Computed values

## UCoAl4 [P-62m], neutral U vacancy, U-rich
r2SCAN results
defect formation energy: 2.8 eV